First-principles data

[optB86b-vdW on r²SCAN geometries] OsAl (Pm-3m), dissolved Au, rich limits set by the pure elements or spontaneous vacancies, ignoring other compounds (remark: the same calculation in r2SCAN missed its lab check; this route is in doubt): equilibrium activation energy for diffusion by the Os vacancy mechanism, relative to its most stable site (Os-rich limit) = 4.14 eV, Os-rich equilibrium activation enthalpy of diffusion via V_Al, with its most stable site as the zero of energy = 8.03 eV, Al-rich equilibrium activation enthalpy of diffusion via V_Os, with its most stable site as the zero of energy = 3.41 eV, equilibrium activation energy for diffusion by the Al vacancy mechanism, relative to its most stable site (Al-rich limit) = 10.24 eV